We ran DFT (PBEsol) on B2GaIr2 in I4/mmm and found that its volume is 11.3 Å³/atom.